* rhombohedral Bi2Sb2Se3Te3 in R3m, -1% biaxial strain parallel to (0001): PBE+D3(BJ) average volume per atom 29.5 Å³/atom
* tetragonal GaO6Pb2V in P4/mmm, external pressure of 4 GPa: DFT (PBE) average volume per atom 11.8 Å³/atom
* orthorhombic OSW in Cmmm, under uniaxial strain of -1% in the [100] direction: DFT (PBE) average volume per atom 14.5 Å³/atom
* tetragonal CaNi2Si2 in I4/mmm, external pressure of 6 GPa: DFT (PBE) average volume per atom 14.8 Å³/atom